First-principles data

cubic Pt7Cu (space group No. 225), Ni_Cu defect, substituted fraction x = 1/4 by r2SCAN (remark: doubtful) -> net spin magnetization integrated over the cell 3.459 μB
trigonal NaPdO6I (space group No. 149) by HSE06 -> calculated largest energy gap near the Fermi level 3.412 eV, calculated energy of the lowest unoccupied state relative to the highest occupied state 3.412 eV
Hf4Se, thin film exposing the (100) face, thickness ≈ 8 Å, Ti substituted for the outermost Hf by r2SCAN -> E_vac − EF 3.2 eV
monoclinic Ge7S2Se2Te3 (space group No. 8) by EV93 -> calculated largest energy gap near the Fermi level 0.416 eV, calculated energy of the lowest unoccupied state relative to the highest occupied state 0.416 eV
orthorhombic La2ZrTiO7 (space group No. 74), neutral La_Zr defect, 44-atom simulation cell by HSE06 -> calculated largest energy gap near the Fermi level 3.871 eV, net spin magnetization integrated over the cell 1 μB, maximum site-projected spin moment 0.250 μB
rhombohedral Hf2Nb2TiC5 (space group No. 160), Zr_Ti defect, substituted fraction x = 1/4 by PBEsol -> ΔE_sub 0.1 eV
tetragonal Rh3Ni (space group No. 139), neutral Rh_Ni defect, 32-atom simulation cell, Rh-rich chemical potentials by PBEsol -> formation energy E_f 0.0 eV
tetragonal Th2Ge (space group No. 140), (101) face, 9.3-Å-thick slab by r2SCAN+rVV10 -> surface energy σ 1.5 J m⁻²
trigonal Hf2TiS4Se2 (space group No. 164) by HSE06+D3(BJ) -> calculated largest energy gap near the Fermi level 0.730 eV, calculated energy of the lowest unoccupied state relative to the highest occupied state 0.730 eV
orthorhombic K2LiAs (space group No. 63), neutral Vac_As defect, 32-atom simulation cell by HSE06 -> calculated largest energy gap near the Fermi level 0.818 eV, calculated energy of the lowest unoccupied state relative to the highest occupied state 0.000 eV
monoclinic Pt11Al5 (space group No. 10), Pd_Pt defect (site 1 of 7), substituted fraction x = 1/22 by r2SCAN -> ΔE_sub 0.1 eV
monoclinic YSc3Al2N6 (space group No. 10), neutral Vac_Al defect, 24-atom simulation cell by rSCAN -> net spin magnetization integrated over the cell 2.937 μB, maximum site-projected spin moment 0.437 μB
orthorhombic ordered Ta0.5Nb1.5Ru (space group No. 38) by r2SCAN -> density 11.09 g/cm³, average nearest-neighbor distance ⟨dNN⟩ 2.747 Å, unit-cell parameter a 4.525 Å, b lattice parameter 4.518 Å, unit-cell parameter c 9.699 Å, mean separation ⟨d⟩ between tantalum and its 14 closest neighbors 2.967 Å
h-YInO3, Cd_Y defect (site 2 of 2), substituted fraction x = 1/6 by r2SCAN -> net spin magnetization integrated over the cell 1.001 μB, maximum site-projected spin moment 0.122 μB
YScPd2Ga2 (space group P-3m1), (11-20) surface, 8.8 Å film by PET-OMAD-S (machine-learned potential) -> surface energy σ 1.5 J m⁻²
rhombohedral Ba2CaAu (space group No. 160), (11-20) face, 6.7-Å-thick slab by r2SCAN -> average DOS within approximately ±0.2 eV of the Fermi level 1.244 states/eV per atom
La10In3Sb3 (space group P-62m), neutral Sb interstitial, 32-atom cell by r2SCAN -> maximum change in position of a host atom 0.201 Å
monoclinic NbVO5 (space group No. 11) by PBEsol -> bulk elastic modulus 128 GPa
tetragonal Sr2Ir3CuGa4 (space group No. 115), neutral Vac_Sr defect, 30-atom simulation cell by PBEsol -> average DOS within approximately ±0.4 eV of the Fermi level 0.445 states/eV per atom
tetragonal YRh2Sn (space group No. 139), In_Sn defect, substituted fraction x = 1/8 by r2SCAN -> ΔE_sub 0.0 eV
Si11C (space group P-4m2), Ge substituting for Si (site 4 of 6), 1 in 44 by rev-vdW-DF2 -> average DOS within approximately ±0.4 eV of the Fermi level 0.053 states/eV per atom
Ag2SiSe3 (space group P21/c), (010) surface, 10.3 Å film by r2SCAN+rVV10 -> ionization energy 5.7 eV
orthorhombic Zn2SnO4 (space group No. 65), (110) face, 14.4-Å-thick slab by PBEsol -> surface energy σ 0.5 J m⁻²
monoclinic ordered InP0.5Sb0.5 (space group No. 6), neutral Sb_i defect, 24-site supercell, all Δμ = 0 relative to the elemental phases by r2SCAN+rVV10 -> formation energy E_f 2.7 eV
trigonal Rb2RhF6 (space group No. 164), (11-20) face, 11.8-Å-thick slab by r2SCAN+D3(BJ) (remark: doubtful: the gap is so narrow that the bands may be crossed or inverted) -> calculated bandgap energy 0.1 eV
Ti2Nb5Mo (space group I4/mmm) by r2SCAN -> unit-cell parameter a 4.599 Å, unit-cell parameter c 13.18 Å
tetragonal Tl2PdCuF6 (space group No. 139), neutral Vac_F defect, 30-site supercell, all Δμ = 0 relative to the elemental phases by PBEsol -> formation energy E_f 2.7 eV
monoclinic ordered In0.25Al0.75As0.25Sb0.75 (space group No. 6) by HSE06 -> unit-cell parameter a 7.519 Å, b lattice parameter 4.335 Å, unit-cell parameter c 7.546 Å, density 4.553 g/cm³, average nearest-neighbor distance ⟨dNN⟩ 2.598 Å, mean separation ⟨d⟩ between arsenic and its 4 closest neighbors 2.575 Å
tetragonal Sc3Mo4 (space group No. 139), (101) face, 9.4-Å-thick slab by PBEsol -> average DOS within approximately ±0.2 eV of the Fermi level 1.299 states/eV per atom
Heusler HoCu2In by PBEsol -> average DOS within approximately ±0.2 eV of the Fermi level 2.158 states/eV per atom, average Fermi velocity 1.350 10⁵ m/s, spin polarization around the Fermi energy -78.97 %, maximum site-projected spin moment 3.641 μB
orthorhombic CsFe2Se3 (space group No. 63), (110) face, 7.4-Å-thick slab by PBEsol -> average DOS within approximately ±0.2 eV of the Fermi level 0.639 states/eV per atom, spin polarization around the Fermi energy -38.83 %, maximum site-projected spin moment 0.451 μB
GdCuOSe (space group P4/nmm), (100) surface, 3.9 Å film by LDA+U+SOC -> maximum site-projected spin moment 6.819 μB, maximum absolute local orbital moment 0.013 μB